[DFT-HSE06] AgTeF₅ (space group Pnma, #62): calculated 1L band gap = 5.41 eV